According to HSE06-D3(BJ)//r2SCAN+rVV10 with a ωB97M-V cluster correction, the etch step (*Si)2(*SiF)SiF + HF(g) → (*Si)2SiF2 + *SiHF (HF breaking the Si-Si dimer bond; biaxially strained by -2%) on (2×1) Si(100) with one fluorine atom chemisorbed on each atom of the surface dimers (cell area 1.14 nm²) (remark: not checked against measurements) has an adsorption energy before reaction (negative if bound) of -0.33 eV and a reaction energy (from the separated reactants to the product) of -1.54 eV.
According to rev-vdW-DF2//r2SCAN+rVV10, the reaction O-H* + SiMe3(OMe) → O-SiMe3* + MeOH (first ligand exchange) on amorphous SiO2 with 4.1 OH per nm² (1.45 nm² cell) (remark: not checked against measurements; one patch of a glass that a learned potential made) has an adsorption energy before reaction (negative if bound) of -0.98 eV, a reaction energy (from the separated reactants to the separated products) of -0.43 eV, a reaction energy (from the separated reactants to the adsorbed products, before desorption) of -0.76 eV and a desorption energy of the gaseous product of 0.32 eV.